According to hybrid DFT (HSE06), the Se-vacancy pair (Se(As)–V(Ga)) in GaAs (charge 0, spin 1, about Cs symmetry, nucleus: As with 4 Ga at 2.45 to 2.47 Å, 4.06 Å from the atom with the most spin, mean of 2 alike) (remark: the ground state is unsure; the isotropic part lacks core polarization; in a test radical the isotropic part was over 25% off the all-electron value) has a ⁷⁵As isotropic hyperfine coupling constant a_iso of 7.77 MHz and a ⁷⁵As anisotropic hyperfine constant b (A∥ = a + 2b) of 8.24 MHz.